First-principles data

We ran PBEsol on HSE06 geometries on interstitial C in zinc-blende GaAs [F-43m] (charge 0, spin 1, about Cs symmetry, nucleus: As with 4 Ga at 2.42 to 2.46 Å, 4.91 Å from the atom with the most spin, mean of 2 alike) (remark: the isotropic part lacks core polarization; in a test radical the isotropic part was over 25% off the all-electron value) and found that its Fermi contact hyperfine constant of ⁷⁵As is 31.9 MHz and its ⁷⁵As dipolar hyperfine coupling A_dip (A∥ = A_iso + 2A_dip) is 5.17 MHz.